We ran MACE-MPA-0 (machine-learned potential) on MoRuCo (Amm2) (+1% biaxial strain in the (001) plane) and found that its energy relative to the unstrained cell is 3.628 meV/atom and its mean in-plane stress, positive in tension is 4.258 GPa.
We ran MACE-MPA-0 (machine-learned potential) on Sr2RuAlO6 (Fm-3m) (-1% biaxial strain in the (001) plane) (remark: not the ground state) and found that its energy relative to the unstrained cell is 1.995 meV/atom and its mean in-plane stress, positive in tension is -2.761 GPa.
We ran r²SCAN on Zr2CrWTa4C8 (P-1) (+3% biaxial strain in the (001) plane) and found that its longest distance from Ta to its first shell of neighbours is 2.332 Å and its strain normal to the (001) plane is -1.612 %.
When MnPt7Si2 (I4/mmm) is calculated with PBEsol, the density of states within about 0.2 eV of the Fermi level is 0.439 states/eV per atom, the spin polarisation near the Fermi level is 9.70 %, the largest spin moment on one atom is 3.756 μB, the magnetocrystalline anisotropy (positive for an easy axis) is -0.276 meV/atom, the magnetocrystalline anisotropy per volume (positive for an easy axis) is -2.941 MJ/m³ and the orbital moment of the most magnetic element is 0.028 μB.
When InTaNi2 (P4/mmm) is calculated with PET-OMat-S (machine-learned potential), the shear modulus (Hill average) is 51.26 GPa, the Young's modulus (Hill average) is 137.3 GPa, the elastic constant C11 is 201.7 GPa, the elastic constant C12 is 136.8 GPa, the elastic constant C13 is 90.47 GPa and the elastic constant C33 is 238.3 GPa.
When Ba2TaTiO6 (P4/mmm) is calculated with MACE-MPA-0 (machine-learned potential), the lowest optical phonon at the zone centre (negative if imaginary) is 96.77 cm⁻¹.
We ran vdW-DF-C09 on Ca2LuRuO6 (C2/m) and found that its largest spin moment on one atom is 1.713 μB.
We ran PET-OMat-S (machine-learned potential) on AgSi2As3 (Cc) and found that its volume is 23.1 Å³/atom.